Formula; Space group; Functional; Remark; Result
K₂BaCd₂O₄; C2/m, #12; DFT-LDA; doubtful: it includes the strain energy of another functional's geometry; formation enthalpy -1.70 eV atom⁻¹
YGaCO; P63mc; GGA-PBEsol; -; "frequency of the lowest Γ-point optical mode (negative values denote imaginary frequencies) 82.64 cm-1; average ε_∞ 7.854; n_avg (long-wavelength limit, mean over directions) 2.803; extraordinary minus ordinary refractive index -0.352"